r²SCAN+rVV10 gives substitutional As on the Sb site (AsSb) (site 2 of 4) in In₃Al₂PSb₄ (#160) (1 in 16) a substitution energy of -0.42 eV. HSE06+D3(BJ) gives substitutional Hf on the Sn site (Hf_{Sn}) in NbV₂Sn₂S₁₀ (#164) (1 in 6) a mean density of states in a window of roughly ±0.4 eV centred on E_F of 0.178 states/eV per atom, a spin polarization near the Fermi level of 56.93 %, a net spin magnetic moment per cell of 7.323 Bohr magnetons and a max. atomic spin moment m_s of 1.160 Bohr magnetons. DFT-HSE06 gives substitutional Cl on the Se site (ClSe) in FrLiHgSe₂ (#119) (1 in 10) a calculated largest eigenvalue gap in the neighborhood of the Fermi level of 1.517 eV and a calculated energy gap between occupied and unoccupied states of 0.000 eV. DFT-HSE06 predicts that In₂Ga₆P₇As (#8) has a calculated largest eigenvalue gap in the neighborhood of the Fermi level of 1.780 eV and a calculated energy gap between occupied and unoccupied states of 1.780 eV. DFT-PBEsol gives a neutral missing Ta atom (VTa) (9-fold site) in Ta₃Cu₂ (#139) (25-atom cell) a mean density of states in a window of roughly ±0.4 eV centred on E_F of 0.661 states/eV per atom. optB88-vdW predicts that Ba₃Ca (#123) (remark: doubtful: it includes the strain energy of another functional's geometry) has an E_f of 0.04 eV per atom. DFT-r2SCAN predicts that a (112̄0) slab of CoPd₄Ni₃ (#156) (3.9 Å film) has a work function φ of 4.49 eV. DFT-PBEsol predicts that substitutional Br on the Se site (BrSe) in MgHg₃Se₄ (#215) (1 in 16) has a substitution energy of -0.22 eV. DFT-PBEsol gives CoPt₃Ni₂Si₆ (#99) a mean density of states in a window of roughly ±0.4 eV centred on E_F of 0.269 states/eV per atom. DFT-r2SCAN predicts that substitutional Mg on the In site (MgIn) (next to 3 As, 2 In and 1 Sb) in In₃AsSb₂ (#1) (1 in 18) (remark: doubtful: it includes the strain energy of another functional's geometry) has a substitution energy of -0.74 eV. r²SCAN+rVV10 predicts that a neutral missing Sc atom (VSc) in Ba₃Sc₂WO₉ (#164) (30-atom cell, from the pure elements) has a formation energy of 14.27 eV. DFT (LDA) predicts that a (1 0 1) slab of Ba₃Y₂O₆ (#139) (12.8 Å film) has a conduction band minimum below the vacuum level of 1.12 eV. DFT-HSE06 gives Au₄Cu₂Zn₃ (#12) a calculated E_gap of 0.00 eV. r²SCAN+rVV10 gives substitutional Al on the Co site (AlCo) (next to 4 Co and 8 Ir) in Ir₅Co₃ (#65) (1 in 12) a substitution energy of -1.44 eV. HISS gives the (001) surface of LiAlSi2O6 (C2/c) (4.9 Å film) a calculated E_g^dir of 5.499 eV. DFT-r2SCAN predicts that substitutional Ba on the Sr site (BaSr) in SrGa₂Te₄ (#66) (1 in 4) has a length of lattice vector a of 6.779 Å, a unit cell dimension b of 11.88 Å, a c-axis length of 11.94 Å, an average distance from the impurity site to the 8 nearest atoms of 3.593 Å and a ΔV/V (per-atom volumes) of 1.670 %. DFT-r2SCAN predicts that a neutral missing As atom (VAs) (next to 4 In) in InGa₂PAs₂ (#156) (36-atom cell) has a mean radial shift ⟨Δr⟩ of the defect's first neighbours (negative if inward) of -0.368 Å and a maximum atomic displacement in the host lattice of 0.380 Å. DFT-HSE06 predicts that Sr₂LiAgTe₂F₂ (#115) has an average volume per atom of 22.6 Å³ per atom. r²SCAN+SOC gives substitutional Ti on the Zr site (TiZr) in Zr₄Ru₇Si₆ (#229) (1 in 8) a substitution energy of 0.64 eV. SG4 gives substitutional Al on the Si site (AlSi) (site 3 of 5) in Sn₆GeSi₅ (#6) (1 in 10) a mean density of states in a window of roughly ±0.4 eV centred on E_F of 0.169 states/eV per atom. DFT-PBEsol gives a neutral missing Mn atom (VMn) (site 1 of 2) in Nb₄Mn₃Fe (#47) (32-atom cell) a mean density of states in a window of roughly ±0.4 eV centred on E_F of 0.715 states/eV per atom, a spin polarization near the Fermi level of 16.73 %, a net spin magnetic moment per cell of 1.893 Bohr magnetons and a max. atomic spin moment m_s of 0.966 Bohr magnetons. DFT-HSE06 predicts that a (1 1 0) slab of Cs₂MnCl₆ (#225) (14.3 Å film) has a max. atomic spin moment m_s of 3.245 Bohr magnetons. DFT-r2SCAN predicts that a neutral Zn-on-Sn antisite (site 2 of 2) in MgZnSn3O8 (Cm) (26-atom cell) has a mean radial shift ⟨Δr⟩ of the defect's first neighbours (negative if inward) of -0.009 Å and a maximum atomic displacement in the host lattice of 0.106 Å. DFT-PBEsol predicts that Hg2SnSiAs4 (I-4) has an average volume per atom of 25.9 Å³ per atom. r²SCAN+rVV10 gives a neutral missing Pt atom (VPt) (site 5 of 5) in NbMnPt₁₄ (#123) (32-atom cell) a mean density of states in a window of roughly ±0.4 eV centred on E_F of 0.948 states/eV per atom, a spin polarization near the Fermi level of 6.25 % and a max. atomic spin moment m_s of 4.179 Bohr magnetons. DFT-r2SCAN predicts that a neutral missing Sn atom (VSn) (site 1 of 3) in Sn₃Ge₄C (#156) (32-atom cell) has a mean radial shift ⟨Δr⟩ of the defect's first neighbours (negative if inward) of -0.340 Å and a maximum atomic displacement in the host lattice of 0.534 Å. BEEF-vdW predicts that a neutral Sc vacancy in Sc2SbBi (R-3m) (28-atom cell) has a mean density of states in a window of roughly ±0.4 eV centred on E_F of 0.339 states/eV per atom. DFT (LDA) predicts that substitutional Ba on the Ti site (BaTi) in titanium dioxide-II (1 in 16) (remark: doubtful: it includes the strain energy of another functional's geometry) has a substitution energy of 6.24 eV. DFT-r2SCAN gives Zr substituting for Ta in TaRuPd2 (P4/mmm) (1 in 8) a substitution energy of -0.81 eV. DFT (LDA) gives a (0 0 1) slab of RbZnI₃ (#12) (17.5 Å film) a conduction band minimum below the vacuum level of 2.62 eV. SevenNet-0 (machine-learned potential) predicts that Ca₄Pt₂Pd (#166) has a polycrystalline shear modulus in the Voigt-Reuss-Hill approximation of 23.77 GPa, an E_VRH of 62.44 GPa, a C11 of 85.96 GPa, a C12 of 43.31 GPa, a C13 of 39.16 GPa and a C33 of 86.51 GPa. DFT-PBEsol gives substitutional Ti on the Mn site (TiMn) in YMnB₄ (#55) (1 in 8) a length of lattice vector a of 5.891 Å, a unit cell dimension b of 11.39 Å, a c-axis length of 3.382 Å, an average distance from the impurity site to the 11 nearest atoms of 2.307 Å and a ΔV/V (per-atom volumes) of 1.230 %.